When a (001) film of HfIn2 (about 13 Å thick, with Zn for the outermost In) is calculated with PBEsol, the mean nearest-neighbor separation is 2.980 Å, the separation of the outermost nuclei along the surface normal is 11.11 Å and the nearest-neighbour distance from a substitution site to the rest of the slab is 3.062 Å.
When a neutral Se vacancy in FeSeO3F in P21/c (48-atom cell) is calculated with r²SCAN+rVV10 (remark: not the ground state), the net spin magnetisation per cell is 40 μ_B and the maximum site-projected spin moment is 4.085 μ_B.